{"compound": "rutile stannic oxide", "system": "point defect Cd_Sn", "method": "DD-RSH-CAM", "nearest-neighbor Cd-O distance (charge state 0) [Å]": 2.14, "distance of the Cd atom from the lattice site, charge 0 [Å]": 0.00, "nearest-neighbor Cd-O distance (charge state -1) [Å]": 2.16, "distance of the Cd atom from the lattice site, charge -1 [Å]": 0.00, "nearest-neighbor Cd-O distance (charge state -2) [Å]": 2.21, "distance of the Cd atom from the lattice site, charge -2 [Å]": 0.00}
{"compound": "antiferroelectric lead zirconium oxide", "system": "point defect Cd_Pb, 4h lattice site, first shell of 8 O atoms, mean neighbour separation 2.73 Å", "method": "HSE06", "nearest-neighbor Cd-O distance (charge state +2) [Å]": 2.26, "distance of the Cd atom from the lattice site, charge +2 [Å]": 0.24, "nearest-neighbor Cd-O distance (charge state 0) [Å]": 2.27, "distance of the Cd atom from the lattice site, charge 0 [Å]": 0.27, "nearest-neighbor Cd-O distance (charge state -2) [Å]": 2.81, "distance of the Cd atom from the lattice site, charge -2 [Å]": 0.45}